1. Fe5GaPb2 in I4/mmm, no. 139: GGA-PBEsol calculated band gap 0.00 eV